DFT results

| Crystal | Space group | System | Method | Remark | Result | lab value |
|---|---|---|---|---|---|---|
| rhombohedral ordered In0.2Ga0.8P0.6As0.4 | No. 160 | under biaxial strain of +1% in the (10-10) plane | DFT (PBEsol) | - | CBM effective mass 0.05 mₑ | - |
| tetragonal NiSiF6 (nickel fluosilicate) | No. 123 | - | LDA+U | - | maximum atom-resolved spin moment 1.805 μ_B | - |
| PdFe | Pm-3m | on the lattice of CoFe | DFT (PBEsol) | - | avg. NN distance rNN 2.424 Å; ⟨dNN⟩ (Pd site, 8-fold coordination) 2.424 Å | - |
| monoclinic Ta2NbN3 | No. 8 | - | DFT (PBEsol) | - | shortest Ta–neighbor distance in the first coordination shell 2.208 Å; longest Ta bond length in the first coordination shell 2.220 Å | - |
| CoNiSi4 | R-3m | -0.75% uniaxial strain along [0001] | DFT (PBE) | - | calculated Eg 0.00 eV | - |
| rhombohedral Zn3InScO6 | No. 160 | - | DFT (PBE) | - | enthalpy of formation -1.90 eV per atom | - |
| cubic Li2CuAs | No. 225 | - | WC | - | calculated Eg 0.00 eV | - |
| tetragonal ordered Ba0.5Sr0.5F2 | No. 129 | under biaxial strain of -0.5% in the (001) plane | DFT (PBEsol) | - | static relative permittivity 7.7 | - |
| monoclinic ordered ZrNiGe0.5Si1.5 | No. 6 | - | WC | - | DOS within ~0.2 eV of EF 0.571 states/eV per atom | - |
| tetragonal RbFeCl4 (rubidium tetrachloroferrate(III)) | No. 123 | - | DFT (PBEsol) | - | hole effective mass (harmonic mean over directions) 0.624 mₑ | - |
| CsCl-type PdLi | - | under biaxial strain of -1% in the (001) plane | DFT (r2SCAN) | - | DOS within ~0.2 eV of EF 0.295 states/eV per atom; average Fermi velocity 8.376 10⁵ m/s; E_strained − E_unstrained 0.878 meV atom⁻¹; average in-plane stress (tensile positive) -0.867 GPa | - |
| cubic V4O | No. 221 | in the V4N lattice | DFT (PBE) | - | DOS within ~0.2 eV of EF 1.352 states/eV per atom | - |
| BN | Fmm2 | +4.5% biaxial strain in the (010) plane, other dimensions held | DFT-LDA | - | E_strained − E_unstrained 110.5 meV atom⁻¹; average in-plane stress (tensile positive) 41.24 GPa | - |
| orthorhombic ordered Ge0.75Si0.25O2 | No. 65 | under biaxial strain of +1% in the (001) plane | DFT (r2SCAN) | - | longest Ge bond length in the first coordination shell 1.939 Å; strain along the (001) plane normal -0.554 % | - |
| defect chalcopyrite zinc gallium telluride | - | - | SCAN | - | hole effective mass (harmonic mean over directions) 0.211 mₑ | - |
| tetragonal Ba3SnTi2O9 | No. 123 | under biaxial strain of -0.5% in the (100) plane | PBE0+D3(BJ)-ATM | - | calculated Eg^dir 4.101 eV | - |
| trigonal ZrSiC2 | No. 156 | - | DFT (r2SCAN) | - | calculated Eg^dir 0.991 eV | - |
| ordered AlSe0.5S0.5 | - | atomically thin sheet, +6% equibiaxial in-plane strain | r2SCAN+D4 | - | ionisation energy 5.97 eV | - |
| hexagonal FeS (ferrous sulfide) | No. 194 | - | PW91 | doubtful: it includes the strain energy of another functional's geometry | enthalpy of formation -0.27 eV per atom | FeS (pyrrhotite-α): formation enthalpy = -100 kJ/mol, or -0.5182 eV/atom (298 K) |
| tetragonal YSiGeNbO8 | No. 119 | - | SevenNet-l3i5 (machine-learned potential) | - | average volume per atom 11.9 Å³/atom | - |
| hexagonal WSeTe | No. 187 | under biaxial strain of +2% in the (0001) plane | GLLB-SC | - | CBM effective mass 0.43 mₑ | - |
| orthorhombic ordered AlAs0.75Sb0.25 | No. 38 | - | DFT (PBEsol) | without LO-TO splitting | highest optical phonon frequency at Γ 371 cm^-1 | - |
| ordered MoS0.5Se1.5 | - | atomically thin sheet, +0.75% equibiaxial in-plane strain | DFT (PBEsol) | doubtful | ionisation energy 5.69 eV | - |
| Ni8SiGe3 | P-6m2 | - | DFT (PBE) | - | DOS within ~0.4 eV of EF 0.564 states/eV per atom | - |